Simulation summary

crystal	case	method	remark	core-level Zn 2p binding-energy shift (relative to its element's mean in the defect-free film) [eV]
a-InGaZnO4 obtained at a quenching rate of 270 K ps⁻¹	Zn atom (neighbours O at 1.87, 1.98, 2.04 and 2.31 Å; nearest metal Zn at 2.77 Å; 2.53 Å from the defect) at interstitial H (charge +1; as a hydroxyl; nearest metals Ga at 2.3 Å, Zn at 2.5 Å, Zn at 2.6 Å, Ga at 2.6 Å and Zn at 2.8 Å)	r²SCAN ΔSCF	not checked against measurements; a learned potential made the glass; includes a lasting rearrangement of the glass; without the cell's charged background, about 0.2 eV higher per unit of positive charge	0.51